{"compound": "VNb2W3", "space_group": "P4/mmm", "method": "PET-MAD-S 1.6 (machine-learned potential)", "polycrystalline shear modulus in the Voigt-Reuss-Hill approximation [GPa]": 65.39, "Hill-averaged Young's modulus [GPa]": 175.3, "stiffness matrix element C11 [GPa]": 273.4, "stiffness matrix element C12 [GPa]": 136.6, "stiffness matrix element C13 [GPa]": 138.7, "stiffness matrix element C33 [GPa]": 277.0}
{"compound": "Al1 Au2 Cu2 In1 Ti2", "space_group": "#115", "method": "PET-OMat-S (machine-learned potential)", "polycrystalline shear modulus in the Voigt-Reuss-Hill approximation [GPa]": 32.06, "Hill-averaged Young's modulus [GPa]": 88.60, "stiffness matrix element C11 [GPa]": 195.8, "stiffness matrix element C12 [GPa]": 60.68, "stiffness matrix element C13 [GPa]": 118.1, "stiffness matrix element C33 [GPa]": 140.9}
{"compound": "C1 Nb2 Pd1", "space_group": "#166", "method": "SevenNet-0 (machine-learned potential)", "polycrystalline shear modulus in the Voigt-Reuss-Hill approximation [GPa]": 50.78, "Hill-averaged Young's modulus [GPa]": 140.6, "stiffness matrix element C11 [GPa]": 271.6, "stiffness matrix element C12 [GPa]": 143.4, "stiffness matrix element C13 [GPa]": 178.2, "stiffness matrix element C33 [GPa]": 282.9}
{"compound": "Al1 Ga2 P2 Sb1", "space_group": "#119", "method": "PET-OMat-S (machine-learned potential)", "polycrystalline shear modulus in the Voigt-Reuss-Hill approximation [GPa]": 37.43, "Hill-averaged Young's modulus [GPa]": 94.01, "stiffness matrix element C11 [GPa]": 122.2, "stiffness matrix element C12 [GPa]": 25.12, "stiffness matrix element C13 [GPa]": 47.01, "stiffness matrix element C33 [GPa]": 95.28}
{"compound": "MgHg3Se3Te", "space_group": "Pmm2", "method": "DFT (PBEsol)", "polycrystalline shear modulus in the Voigt-Reuss-Hill approximation [GPa]": 13.56, "Hill-averaged Young's modulus [GPa]": 37.12, "Poisson's ratio (Voigt–Reuss–Hill average)": 0.369, "speed of sound (longitudinal, polycrystalline) [km s⁻¹]": 3.059, "transverse elastic wave velocity in the polycrystal [km s⁻¹]": 1.395, "Debye temperature from elastic constants [K]": 151.5}
{"compound": "Ag5 Cd1 Sr1", "space_group": "#119", "method": "DFT (PBEsol)", "polycrystalline shear modulus in the Voigt-Reuss-Hill approximation [GPa]": 23.73, "Hill-averaged Young's modulus [GPa]": 64.63, "stiffness matrix element C11 [GPa]": 106.0, "stiffness matrix element C12 [GPa]": 75.10, "stiffness matrix element C13 [GPa]": 49.98, "stiffness matrix element C33 [GPa]": 140.7}
{"compound": "CsRbK2ZnP2", "space_group": "R3m", "method": "PET-OMat-S (machine-learned potential)", "polycrystalline shear modulus in the Voigt-Reuss-Hill approximation [GPa]": 6.12, "Hill-averaged Young's modulus [GPa]": 16.12, "stiffness matrix element C11 [GPa]": 25.77, "stiffness matrix element C12 [GPa]": 8.75, "stiffness matrix element C13 [GPa]": 8.46, "stiffness matrix element C33 [GPa]": 29.15}
{"compound": "Ba2 Ga1 O6 V1", "space_group": "#225", "method": "DFT (r2SCAN)", "polycrystalline shear modulus in the Voigt-Reuss-Hill approximation [GPa]": 99.04, "Hill-averaged Young's modulus [GPa]": 249.2, "stiffness matrix element C11 [GPa]": 258.6, "stiffness matrix element C12 [GPa]": 128.5, "stiffness matrix element C44 [GPa]": 131.3}
{"compound": "Cd1 Cu4 Zr1", "space_group": "#216", "method": "PET-OMat-S (machine-learned potential)", "polycrystalline shear modulus in the Voigt-Reuss-Hill approximation [GPa]": 54.64, "Hill-averaged Young's modulus [GPa]": 142.0, "stiffness matrix element C11 [GPa]": 172.2, "stiffness matrix element C12 [GPa]": 90.79, "stiffness matrix element C44 [GPa]": 66.53, "Poisson's ratio (Voigt–Reuss–Hill average)": 0.299}
{"compound": "HfSeH2", "space_group": "I4mm", "method": "PET-OMat-S (machine-learned potential)", "polycrystalline shear modulus in the Voigt-Reuss-Hill approximation [GPa]": 67.32, "Hill-averaged Young's modulus [GPa]": 160.0, "stiffness matrix element C11 [GPa]": 253.2, "stiffness matrix element C12 [GPa]": 8.29, "stiffness matrix element C13 [GPa]": 32.61, "stiffness matrix element C33 [GPa]": 137.0}
{"compound": "CaHfSi2O7", "space_group": "C2", "method": "DFT (PBEsol)", "polycrystalline shear modulus in the Voigt-Reuss-Hill approximation [GPa]": 64.15, "Hill-averaged Young's modulus [GPa]": 167.7, "Poisson's ratio (Voigt–Reuss–Hill average)": 0.307, "speed of sound (longitudinal, polycrystalline) [km s⁻¹]": 6.963, "transverse elastic wave velocity in the polycrystal [km s⁻¹]": 3.674}
{"compound": "Cd4 S1 Se1 Te2", "space_group": "#160", "method": "DFT (PBEsol)", "polycrystalline shear modulus in the Voigt-Reuss-Hill approximation [GPa]": 14.63, "Hill-averaged Young's modulus [GPa]": 39.76, "stiffness matrix element C11 [GPa]": 70.14, "stiffness matrix element C12 [GPa]": 36.42, "stiffness matrix element C13 [GPa]": 33.14, "stiffness matrix element C33 [GPa]": 76.92}